Calculated properties

We ran r²SCAN on the (110) surface plane of Zr-Au-Ga compound ZrAu2Ga (No. 225) (7.0 Å thick film) and found that its surface energy σ is 1.21 J/m2.
When the (010) surface plane of Hg2SeTe (No. 31) (9.0 Å thick film) is calculated with r²SCAN, the surface energy σ is 0.13 J/m2.
When the (110) surface of Pd4AgO8 (C2/m) (5.2 Å film) is calculated with MACE-MPA-0 (machine-learned potential), the surface energy σ is 0.80 J/m2.
We ran PET-OMAD-S (machine-learned potential) on the (10-10) surface plane of Hf-Ir-Au-Al compound Hf3IrAu2Al3 (No. 189) (5.8 Å thick film) and found that its surface energy σ is 1.96 J/m2.
When the (100) surface of BaAl2Te4 (P4/nbm) (16.9 Å film) is calculated with r²SCAN, the surface energy σ is 0.21 J/m2.
When the (010) surface plane of VNiGe (vanadium nickel germanide) (No. 11) (8.1 Å thick film) is calculated with MACE-MPA-0 (machine-learned potential), the surface energy σ is 1.97 J/m2.
We ran GGA-PBEsol on the (001) surface plane of Mg-Au compound Mg2Au9 (No. 12) (6.2 Å thick film) and found that its surface energy σ is 1.28 J/m2.
When the (110) surface of AgAlO2 (I-42d) (10.5 Å film) is calculated with DFT-LDA (remark: doubtful: it includes the strain energy of another functional's geometry), the surface energy σ is 1.59 J/m2.